DFT results

Crystal & Space group & Theory & Remark & Result \\
\hline
NbRhCo4 & F-43m & OFR2 & doubtful: it includes the strain energy of another functional's geometry & formation energy -0.2 eV atom⁻¹ \\
NbCu2Zn3 & P4/mmm & DFT-HSE06 & - & DOS within ~0.2 eV of EF 0.278 states/eV per atom \\
ordered Sn₀.₈Ge₀.₂Te & I4 & DFT-r2SCAN & - & electron effective mass 0.19 m_0 \\
Ca₄MgTe₅ & Immm & HISS & - & highest Γ-point phonon frequency of the simulation cell 218.2 cm⁻¹ \\
LaYMn2Ru2P4 & C222 & vdW-DF3-opt2 & - & cell volume per atom 16 Å^3/atom \\
SrCa2PbTe2Se2 & P2/m & r2SCAN-L & doubtful & directionally averaged hole effective mass (harmonic mean) 0.609 m_0 \\
VZr₂Se₃S₃ & P1 & DFT (LDA) & doubtful: it includes the strain energy of another functional's geometry & ΔE_mix vs. P3̄1m VZr₂S₆ and P3̄1m VZr₂Se₆ 2.031 meV atom⁻¹ \\
Rb₂HfCl₄Br₂ & I4/m & TASK & doubtful & directionally averaged hole effective mass (harmonic mean) 2.775 m_0 \\
LiCa2Mg3Au6 & Cmmm & DFT-PBEsol & doubtful: it relaxed to a cell whose proportions differ from the given one's by over 8% & cell volume per atom 19 Å^3/atom \\
CaLaPdZn2 & Imm2 & DFT-PBEsol & without LO-TO splitting & highest Γ-point phonon frequency 232 cm⁻¹ \\
Ca4Zn & I4/m & PET-OMAD-S (machine-learned potential) & - & lowest zone-center optical phonon frequency (negative if imaginary) 81.16 cm⁻¹ \\
AsSO₃F & P2₁/m & DFT-PBEsol & doubtful & cell volume per atom 17 Å^3/atom \\